Simulation summary

crystal, symmetry, case, functional, surface energy [J/m²]
TaSr2O4, I4/mmm, "(100) face, film thickness 10.0 Å", PBEsol, 1.03
B5P2AsSb2, Imm2, "(010) face, film thickness 3.4 Å", r2SCAN, 0.79